amorphous InGaZnO4 quenched at 270 K/ps, O atom (bonded to 2 In, 1 Ga and 1 Zn; 3.92 Å from the defect) at interstitial H (charge -1; as a hydroxyl; nearest metals Ga at 2.2 Å, Ga at 2.3 Å, Ga at 2.6 Å, Zn at 2.7 Å and Ga at 2.8 Å); HSE06 on r2SCAN geometries (remark: such values missed their lab check; a learned potential made the glass; metals trap two of the electrons, and in HSE06 such forms are almost never as stable as charge +1; includes a lasting rearrangement of the glass); ¹⁷O NMR quadrupolar coupling parameter C_Q: -2.02 MHz
4H-SiC (P6_3mc, no. 186), point defect Fe_Si, 4H polytype, charge 0, spin 2, on the hexagonal site of Si, about Cs symmetry, nucleus: Si with 4 C at 1.86 to 1.89 Å, 3.09 Å from the atom with the most spin, the higher in isotropic coupling's size of 2 such; r2SCAN on HSE06 geometries (remark: the isotropic part lacks core polarization); ²⁹Si a_iso: -6.84 MHz; anisotropic part b of the silicon-29 hyperfine interaction (where A∥ = a + 2b): -0.83 MHz
OSiO adsorbed on NiAl(110) exposing both Al and Ni atoms; rev-vdW-DF2; net atoms-in-molecules (AIM) charge of the adsorbate: -1.22 e; change in work function due to adsorption of one adsorbate per 0.94 nm²: 0.50 eV; highest harmonic vibrational frequency of the adsorbate: 1026 cm⁻¹
the reaction Al(CH3CH(CH2)CH3)3Cl* → Al(CH3CH(CH2)CH3)2Cl* + CH3CH(CH2)CH3* on Al-terminated Al3Ta(110); harmonic transition-state theory on RPBE//rev-vdW-DF2 (remark: an earlier saddle may be higher; only an estimate, as no saddle converged; further bonds break past the saddle); log10(k1/s⁻¹), forward step, T = 200 °C: 6.9; log10(k1/s⁻¹), forward step, T = 300 °C: 8.0; log10(k1/s⁻¹), forward step, T = 400 °C: 8.7
cubic Y2O3, point defect Zr_Y, on the 8a site with 6 O neighbours at a mean 2.28 Å; HSE (remark: less sure for a partly filled d or f shell; a lower state may be missing; the carriers may be the host's own; a charge may not be stable; the host's gap may be too narrow; this method missed its lab check); acceptor ionization energy (0/-): 5.43 eV; (0/-) acceptor level below the conduction band: 0.23 eV
amorphous mixed oxide of indium, gallium and zinc in the atomic proportions 10:1:1, In atom (bonded to 7 O at 2.09 to 2.58 Å), defect-free, quenched sample 3; HSE06 on r2SCAN geometries (remark: such values missed their lab check, which had only other elements; a learned potential made the glass); C_Q(¹¹⁵In): -217 MHz
quartz (SiO2) (P3_221, no. 154), C_Si–P_Si, charge +1, C1 symmetry, local vibrational mode: the 3rd highest of 4, mainly a stretch of O-P; r²SCAN (remark: its lab check passed, but had no case like this); ω_harm: 1300 cm⁻¹; harmonic wavenumber after ¹⁶O → ¹⁸O isotopic substitution of one oxygen atom 1.46 Å from the defect's phosphorus: 1268 cm⁻¹
dissociative ionization of gaseous FeOF2 into FeF2 + O⁺ + 2 e⁻ by electron impact; PBE0-D3(BJ)//ωB97X-D3(BJ) (remark: not checked against measurements; the double hybrid and the other functionals disagree); thermochemical threshold Eth(0 K): 15.93 eV
gas-phase dissociative electron attachment e⁻ + B(SiMe3)Cl2 → BCl2⁻ + SiMe3; B2GP-PLYP-D3(BJ)//ωB97X-D3(BJ) (remark: not checked against measurements); thermochemical threshold Eth(0 K): 2.58 eV
NH3/(2×2)-O/Ru(0001) with a quarter monolayer of hcp-site O, coverage 0.99 per nm², intact; r2SCAN+rVV10; net QTAIM charge of the adsorbate: 0.17 e; adsorbate-induced work-function shift, Δφ: -0.84 eV
elementary step SiHN(C(CH3)(NCH3))(CH3)* → SiH* + Me-amd* over Si-terminated IrSi(011) in the b < a < c setting, Me-amd: N,N'-dimethylacetamidinate; r2SCAN+rVV10//rev-vdW-DF2 (remark: the same calculation in rev-vdW-DF2 missed its lab check; the saddle has no imaginary mode on a rigid slab); intrinsic activation energy of the surface step, from the adsorbed reactant: 0.90 eV
Σ9 (114)[1-10] symmetric tilt grain boundary in fluorite NiSi2; r²SCAN (remark: a lower structure may exist; may depend on the cell's size); largest interstitial void radius, measured to the nearest nucleus: 2.52 angstrom
amorphous mixed oxide of indium, gallium and zinc in the atomic proportions 1:3:6, Zn atom (neighbours O at 1.96, 1.98, 2.01 and 2.05 Å; nearest metal Zn at 3.05 Å; 2.05 Å from the defect) at an O vacancy (charge +2; the missing O was bonded to 1 Ga and 3 Zn; nearest metals Zn at 2.1 Å, Zn at 2.4 Å, Ga at 2.5 Å, Ga at 2.9 Å and Zn at 3.2 Å); LAK ΔSCF on r2SCAN geometries (remark: not checked against measurements; a learned potential made the glass; the structure isn't a minimum in HSE06; includes a lasting rearrangement of the glass; without the cell's charged background, about 0.2 eV higher per unit of positive charge); XPS chemical shift ΔEb of the Zn 2p level relative to its mean in the defect-free film: 0.05 eV
the reaction TiI4(g) + 10/3 SiH3CH3(g) → TiSi2(s) + 4/3 SiI3CH3(g) + 4 H2(g) + 2 CH4(g); optB88-vdW//rev-vdW-DF2 (remark: this method missed its lab check, putting depositions too far uphill); E_elec(products) − E_elec(reactants): -0.43 eV; Gibbs free energy of reaction at 200 °C and 1 bar partial pressure of each gas: -1.72 eV; Gibbs free energy of reaction at 300 °C and 1 bar partial pressure of each gas: -1.98 eV; Gibbs free energy of reaction at 400 °C and 1 bar partial pressure of each gas: -2.25 eV
one Zn atom on a free-standing 1H-WSe2 monolayer with an Se tetravacancy, two adjacent sites vacant in both the top and bottom faces; rev-vdW-DF2 on r2SCAN+rVV10 geometries (remark: the same calculation in r2SCAN+rVV10 missed its lab check); E_sheet + E_free atom − E_sheet+atom at the most stable site: 0.75 eV; transition-state energy for penetration relative to the free atom: 0.38 eV; relative energy of the deepest site (zero: adatom on pristine sheet): -0.61 eV; energy of the penetration transition state referenced to the adatom on the pristine sheet: 0.52 eV
orthorhombic TiGe2 (Fddd, no. 70), shear displacement by [010] across the (001) plane, between atomic planes 2.19 Å apart, axes b < a < c; r²SCAN (remark: not checked against measurements); unstable stacking fault energy γ_usf with relaxation only normal to the slip plane: 1602 mJ/m²; fractional slip displacement at the energy maximum, relaxed only along the plane normal: 0.28; ideal shear strength (atoms relaxed only normal to the slip plane): 17.05 GPa
the gas-phase dissociative ionization e⁻ + InMe2(tBu) → InMe(tBu) + CH3⁺ + 2 e⁻; ωB97M-V//ωB97X-D3(BJ) (remark: not checked against measurements); thermochemical threshold Eth(0 K): 12.41 eV
free-standing slab model of the anatase (I41/amd) TiO2 (110) surface containing 10 cation layers, bare; r2SCAN on r2SCAN+rVV10 geometries (remark: not checked against measurements; these methods wrongly put other TiO2 phases below rutile); energy relative to bulk rutile (P42/mnm): 377.0 meV per cation; excess energy of the underlying bulk polymorph over bulk rutile (P42/mnm): -42.5 meV per cation
W(110) (clean surface), ordered monolayer of the alkyne C14H26 (R-C≡CH → RCC* + ½ H2, R = dodecyl); BEEF-vdW on rev-vdW-DF2 geometries (remark: not checked against measurements; a small difference, which magnifies errors); differential reaction energy per molecule from 3.54 to 4.04 molecules/nm² (negative = favorable): -3.9 eV; differential reaction energy per molecule from 4.04 to 4.72 molecules/nm² (negative = favorable): -3.2 eV
elementary step cyclo[CH(O)CH2CHCHCHCH2CH2CH]* → cyclo[CH2CH2CHCHCH2CHCHCH]* + O* on the Cu(111) surface; RPBE//rev-vdW-DF2 (remark: not checked against measurements); ΔE_rxn (species adsorbed separately): -0.63 eV
silicon-rich amorphous SiN:H containing 13 at.% hydrogen (modeled as Si52N56H16), reaction Si-N + NH3 → Si-NH2 + H-N of one molecule with one Si-N bond, at one 1.83 Å bond picked for a low product, with the attacked Si bonded to 3 N and 1 Si, and the leaving N to 3 Si at angles of 114° and 125° to the bond; transition-state theory on r2SCAN+rVV10 (remark: not checked against measurements; the glass is a bond-switching model; no tunnelling or back reaction); common logarithm of the preexponential factor A in s⁻¹ (T = 25 °C, zero-point contribution included): 14.2; log10(k/s⁻¹) at 400 °C, with the molecule already next to the bond: 4.3; log10 of the rate in s⁻¹, normalized per bond, at the equilibrium gas loading for 1 bar and 400 °C: -0.8; common logarithm of the preexponential factor A in s⁻¹ (T = 400 °C, zero-point contribution included): 13.4; log10(k/s⁻¹) at 900 °C, with the molecule already next to the bond: 7.9; log10 of the rate in s⁻¹, normalized per bond, at the equilibrium gas loading for 1 bar and 900 °C: 1.5
orthorhombic CaPdPb (Pnma, no. 62), r2SCAN structure, axes b < a < c; r²SCAN; product of bulk resistivity and electron mean free path for current along a, with constant mean free path: 25.4 ×10⁻¹⁶ Ω m²; b-axis ρ₀λ figure of merit in the constant-mean-free-path approximation: 19.2 ×10⁻¹⁶ Ω m²; ρλ along the c axis at constant λ: 17.4 ×10⁻¹⁶ Ω m²; ρ·λ (constant-MFP model, with ρ taken as 3/Tr σ): 20.2 ×10⁻¹⁶ Ω m²
acac-release step SiHOC(CH3)(CHC(CH3)(O))* ⟶ acac* + SiH* at the Mo(321) surface, acac: acetylacetonate; optB88-vdW//rev-vdW-DF2 (remark: the same calculation in rev-vdW-DF2 missed its lab check; no saddle, as the path falls straight to the products; the top lies below the separated reactants or products); top of the proposed energy profile, referenced to the adsorbed reactant: -0.12 eV
otherwise H-covered Si(001)-(2×1) with SB steps (rebonded), reaction GeH4(g) → GeH3* + H* (dissociative adsorption) at two neighbouring rebonded atoms at a step's foot (bare Si and bare Si), 4.73 nm² cell; HSE06-D3(BJ)//r2SCAN+rVV10 (remark: r2SCAN+rVV10 missed its lab check on barriers); surface reaction barrier from the adsorbed reactant, E_act: 0.04 eV; transition state energy with respect to the isolated reactants: -0.24 eV; maximum uphill energy along the reaction pathway, from any state to any later one: 0.04 eV
ZrO2(-111) (monoclinic, hydroxylated, bridging OH at 4.5 nm⁻²), C atom (in C5HF6O2; bonded to 3 F and C; one of 2 alike) of reacted hexafluoroacetylacetone (enol) (split into C5HF6O2 (on Zr) and H (on O)), coverage 0.75 per nm²; r2SCAN ΔSCF on r2SCAN+rVV10 geometries (remark: its lab check passed, but had no case like this; other products may be lower); C 1s core ionization energy (relative to the vacuum level of the surface with no adsorbate, calibrated using one experimental peak): 297.45 eV
β-Si3N4(0001) with surface densities of 6.0 nm⁻² for NH2 and 6.0 nm⁻² for NH, band of the antisymmetric Si-N stretch of NH bonded to two Si (one mode per cell) at the reacting site after the step N-H* + SiMe2(NMe2)2 → N-SiMe(NMe2)2* + CH4, 1.5 nm² cell; GGA-PBEsol (remark: such values missed their lab check in r2SCAN+rVV10; the product may have lower forms); harmonic vibrational wavenumber ν̃: 912 cm⁻¹
amorphous Al2O3 with 7.2 F/nm², reaction AlH2* + F* + SiH4(g) → AlH3* + SiH3F(g) at a top Al atom (originally bonded to 2 O and 2 F), 1.11 nm² cell; ωB97M-V//r2SCAN+rVV10 (remark: not checked against measurements; a state may be metastable; one patch of a glass that a learned potential made; the surface is metastable, as it has a lower form); reaction energy of the ligand's uptake: 1.42 eV
coincidence interface of Cu(111) with C-terminated 3C-SiC(-1-1-1), matched at 13:9 surface cells, rotated by 13.9°, SiC strained by -1.4% and -1.4%; r²SCAN (remark: this method missed its lab check; an idealized interface); interfacial work of adhesion: 3.07 J/m^2
heavily boron-doped 4H-SiC (P6_3mc) with 1.56% silicon-site substitution (7.6×10²⁰ cm⁻³), periodic array of neutral dopants, site beside 4 C (hexagonal), at the undoped r2SCAN lattice, site symmetry 3m, no spin-orbit coupling; LAK on r2SCAN geometries (remark: the same calculation in HSE06 missed its lab check; another form is close in energy, and other methods may prefer it); calculated Δ(EC − EV) of the pristine host with the same density p of jellium-compensated holes: 0.020 eV; optical mass m_opt with the acceptors replaced by host atoms and jellium at the same hole count: 1.09 m0; unscreened plasma energy of the pristine host with as many holes and a uniform compensating background charge: 0.977 eV
[VO(O2)(OH)2]⁻(aq), roughly square pyramidal, singlet, ligand bound by 2 O; ligand, in any protonation state: peroxide; B3LYP-D4/C-PCM with no outer waters; r(O–H) for the most positive H: 0.971 angstrom; ZPVE: 91.5 kJ mol⁻¹; V coordination number: 5
amorphous In-Ga-Zn oxide (In:Ga:Zn = 3:2:1), O atom (bonded to 2 In and 1 Ga; 3.06 Å from the defect) at an O vacancy holding one H (charge -1; as H on metal; the missing O was bonded to 2 In and 2 Ga; nearest metals Ga at 2.0 Å, In at 2.1 Å, In at 2.2 Å, Ga at 2.2 Å and In at 3.5 Å); r²SCAN (remark: not checked against measurements; a learned potential made the glass; metals trap two of the electrons, and in HSE06 such forms are almost never as stable as charge +1; without the cell's charged background, about 0.2 eV higher per unit of positive charge; with the core hole its sign may differ); O 1s binding energy shift in the initial-state approximation, relative to the O mean in the pristine film: -0.16 eV; O 1s binding energy shift in the initial-state approximation, relative to the same atom without the defect: -0.05 eV
wurtzite GaN (P63mc), Pt on Ga's site, charge 0, spin 3/2, about C3v symmetry, nucleus: Ga with 4 N at 1.93 to 1.95 Å, 3.21 Å from the atom with the most spin, mean of 6 alike; DD-PBE0 on HSE06 geometries; CQ(⁶⁹Ga): -4.43 MHz; net spin within the atom's Voronoi cell: 0.010 electrons